Compound & Space group & Case & Method & Remark & Result \\
\hline
galena (PbS) & - & Na(Pb) center, at the chemical-potential limit giving the lowest formation energy, Δμ(Na) = -1.79 eV, Δμ(Pb) = -1.11 eV (elemental references) & r²SCAN+rVV10 with HSE06 band edges & not checked against measurements & ΔE_f(q = -1) with the Fermi energy at the VBM -0.20 eV; defect formation energy with E_F halfway between the VBM and CBM -0.60 eV \\
tetragonal ZrSiO4 & I4_1/amd & C(i) center, at the chemical-potential limit giving the lowest formation energy, Δμ(C) = 0 eV (elemental reference) & r²SCAN with HSE06 band edges & a lower state may be missing; not checked against measurements & ΔE_f(q = +2) with the Fermi energy at the VBM 0.61 eV; ΔE_f(q = +1) with the Fermi energy at the VBM 3.78 eV; ΔE_f(q = 0) with the Fermi energy at the VBM 6.75 eV; ΔE_f(q = -1) with the Fermi energy at the VBM 10.69 eV; ΔE_f(q = -2) with the Fermi energy at the VBM 15.16 eV; defect formation energy with E_F halfway between the VBM and CBM 6.75 eV \\